Simulation summary

According to r²SCAN, an O atom (bonded to 1 In and 2 Zn; 3.78 Å from the defect) at an O vacancy holding one H (charge -1; as H on metal; the missing O was bonded to 1 In and 2 Ga; nearest metals Ga at 1.6 Å, In at 1.6 Å, Ga at 2.2 Å, In at 3.1 Å and Ga at 3.6 Å) in amorphous InGaZnO4 cooled from the melt at 3 K/ps (remark: such values missed their lab check; a learned potential made the glass; metals trap two of the electrons, and in HSE06 such forms are almost never as stable as charge +1) has a C_Q (e²qQ/h) of ¹⁷O of 1.73 MHz and an EFG asymmetry parameter η of 0.42.

At the LAK on r2SCAN geometries level, an O atom (bonded to 1 In, 1 Ga and 1 Zn; 3.32 Å from the defect) at an O vacancy holding one H (charge -1; as H on metal; the missing O was bonded to 2 In and 1 Ga; nearest metals Ga at 1.7 Å, In at 2.1 Å, Zn at 2.7 Å, In at 3.4 Å and Zn at 3.5 Å) in amorphous indium gallium zinc oxide with an atomic ratio of In:Ga:Zn = 4:2:3 (remark: such values missed their lab check; a learned potential made the glass; it may ionize in a larger cell; metals trap two of the electrons, and in HSE06 such forms are almost never as stable as charge +1; includes a lasting rearrangement of the glass) shows a C_Q (e²qQ/h) of ¹⁷O of 6.14 MHz.

According to HSE06 on r2SCAN geometries, an O atom (bonded to 4 In; 2.92 Å from the defect) at interstitial H (charge -1; as H on metal; nearest metals In at 1.9 Å, In at 2.0 Å, In at 2.9 Å, In at 3.0 Å and In at 3.2 Å) in amorphous In2O3 (a-In2O3) (remark: such values missed their lab check; a learned potential made the glass; usually not the lowest form at this charge) has a C_Q (e²qQ/h) of ¹⁷O of -2.04 MHz.

According to HSE06 on r2SCAN geometries, an O atom (bonded to 3 Ga at 1.85 to 1.99 Å) (the higher in coupling of 2 such) in amorphous Ga2O3 (a-Ga2O3) (defect-free, quenched sample 3) (remark: such values missed their lab check; a learned potential made the glass) has a C_Q (e²qQ/h) of ¹⁷O of 4.89 MHz.